Q: What does CCSD(T)//ωB97X-D3(BJ) give for the gas-phase reaction e + AsH2(NH2) → AsH(NH2) + H⁺ + 2e (remark: not checked against measurements)?
A: The 0 K thermochemical limit for the reaction is 16.50 eV.

Task: estimate the CCSD(T)//ωB97X-D3(BJ) result for the gas-phase dissociative ionization e⁻ + ZnMeF → ZnMe + F⁺ + 2 e⁻ (remark: not checked against measurements).
Answer: 0 K thermochemical limit for the reaction 22.96 eV

Task: estimate the PBE0-D3(BJ)//ωB97X-D3(BJ) result for the gas-phase dissociative electron attachment e⁻ + ZnCl(NiPr2) → ZnCl + NiPr2⁻ (remark: not checked against measurements).
Answer: 0 K thermochemical limit for the reaction 2.24 eV

Q: What does PBE0-D3(BJ)//ωB97X-D3(BJ) give for the gas-phase dissociative electron attachment e⁻ + Ge(O)Me → GeMe + O⁻ (remark: not checked against measurements)?
A: The 0 K thermochemical limit for the reaction is 3.19 eV.

Task: estimate the PBE0-D3(BJ)//ωB97X-D3(BJ) result for the gas-phase dissociative ionization e⁻ + GeCl2(CO) → GeCl2 + CO⁺ + 2 e⁻ (remark: not checked against measurements).
Answer: 0 K thermochemical limit for the reaction 14.14 eV

Task: estimate the r2SCAN-D4//ωB97X-D3(BJ) result for the gas-phase ion-pair formation e⁻ + MoCp(CO)3 → MoCp(CO)2⁻ + CO⁺ + e⁻ (remark: not checked against measurements).
Answer: 0 K thermochemical limit for the reaction 14.48 eV

Q: What does r2SCAN-D4//ωB97X-D3(BJ) give for the gas-phase dissociative electron attachment e⁻ + CuCl(SMe2) → Cu(SMe2)⁻ (as loosely held pieces) + Cl (remark: not checked against measurements; a ground state's spin is unsure)?
A: The 0 K thermochemical limit for the reaction is 4.30 eV.

Q: What does r2SCAN-D4//ωB97X-D3(BJ) give for the gas-phase dissociative ionization e⁻ + SnH3(tBu) → SnH2(tBu) + H⁺ + 2 e⁻ (remark: not checked against measurements)?
A: The 0 K thermochemical limit for the reaction is 16.68 eV.

Q: What does r2SCAN-D4//ωB97X-D3(BJ) give for the gas-phase dissociative electron attachment e⁻ + SiMe3Cl → SiMe2Cl⁻ + CH3 (remark: not checked against measurements)?
A: The 0 K thermochemical limit for the reaction is 2.33 eV.

Q: What does PBE0-D3(BJ)//ωB97X-D3(BJ) give for the gas-phase dissociative electron attachment e⁻ + GeCl3(OtBu) → GeCl2(OtBu) + Cl⁻ (remark: not checked against measurements)?
A: The 0 K thermochemical limit for the reaction is 0.27 eV.

Q: What does r2SCAN-D4//ωB97X-D3(BJ) give for the gas-phase ion-pair formation e⁻ + HfCl3(NHtBu) → HfCl2(NHtBu)⁺ (rearranged) + Cl⁻ + e⁻ (remark: not checked against measurements)?
A: The 0 K thermochemical limit for the reaction is 8.13 eV.

Q: What does CCSD(T)//ωB97X-D3(BJ) give for the gas-phase dipolar dissociation e⁻ + MnI(CO)2 → MnI(CO)⁻ + CO⁺ + e⁻ (remark: not checked against measurements)?
A: The 0 K thermochemical limit for the reaction is 13.29 eV.

Q: What does ωB97M-V//ωB97X-D3(BJ) give for the gas-phase dissociative ionization e⁻ + SeH(OtBu) → SeH + OtBu⁺ (rearranged) + 2 e⁻ (remark: not checked against measurements)?
A: The 0 K thermochemical limit for the reaction is 7.98 eV.

Task: estimate the PBE0-D3(BJ)//ωB97X-D3(BJ) result for the gas-phase dissociative electron attachment e⁻ + Ge(CF3) → Ge⁻ + CF3 (remark: not checked against measurements).
Answer: 0 K thermochemical limit for the reaction 1.16 eV

Task: estimate the r2SCAN-D4//ωB97X-D3(BJ) result for the gas-phase dissociative electron attachment e⁻ + InHEt → InEt + H⁻ (remark: not checked against measurements).
Answer: 0 K thermochemical limit for the reaction 0.90 eV

Task: estimate the ωB97M-V//ωB97X-D3(BJ) result for the gas-phase dissociative ionization e⁻ + Ru(EtCp)(dmpd) → Ru(EtCp)⁺ + dmpd + 2 e⁻ (dmpd: 2,4-dimethylpentadienyl) (remark: not checked against measurements).
Answer: 0 K thermochemical limit for the reaction 10.68 eV

Task: estimate the ωB97M-V//ωB97X-D3(BJ) result for the gas-phase dissociative ionization e⁻ + AlH(NMe3) → AlH + NMe3⁺ + 2 e⁻ (remark: not checked against measurements).
Answer: 0 K thermochemical limit for the reaction 8.40 eV

Task: estimate the ωB97M-V//ωB97X-D3(BJ) result for the gas-phase dissociative electron attachment e⁻ + InH3(py) → InH2(py)⁻ (as loosely held pieces) + H (py: pyridine) (remark: not checked against measurements).
Answer: 0 K thermochemical limit for the reaction 2.13 eV

Task: estimate the ωB97M-V//ωB97X-D3(BJ) result for the gas-phase dissociative ionization e⁻ + VO(OiPr) → VO⁺ + OiPr + 2 e⁻ (remark: not checked against measurements).
Answer: 0 K thermochemical limit for the reaction 11.29 eV

Q: What does ωB97M-V//ωB97X-D3(BJ) give for the gas-phase dissociative ionization e⁻ + Ga(SiMe3)Cl2 → Ga(SiMe3)Cl⁺ (rearranged) + Cl + 2 e⁻ (remark: not checked against measurements)?
A: The 0 K thermochemical limit for the reaction is 9.59 eV.

Q: What does B2GP-PLYP-D3(BJ)//ωB97X-D3(BJ) give for the gas-phase DEA pathway of Ru(CO)3(OH2) with Ru(CO)3⁻ as the ionic fragment and H2O as the neutral fragment (remark: not checked against measurements)?
A: The 0 K thermochemical limit for the reaction is -0.96 eV.

Q: What does ωB97M-V//ωB97X-D3(BJ) give for electron-impact ion-pair formation from gas-phase IrH(PF3)3 giving Ir(PF3)3⁺ and H⁻ (remark: not checked against measurements)?
A: The 0 K thermochemical limit for the reaction is 10.19 eV.

Task: estimate the CCSD(T)//ωB97X-D3(BJ) result for the gas-phase reaction e + CoClBr2 → CoClBr + Br⁺ + 2e (remark: not checked against measurements; some of this molecule's thresholds have a large triples correction).
Answer: 0 K thermochemical limit for the reaction 12.99 eV

Q: What does B2GP-PLYP-D3(BJ)//ωB97X-D3(BJ) give for the gas-phase DI process e⁻ + Fe(CO)4 → 2e⁻ + Fe(CO)3⁺ + CO (remark: not checked against measurements; a ground state's spin is unsure; spin-contaminated)?
A: The 0 K thermochemical limit for the reaction is 8.96 eV.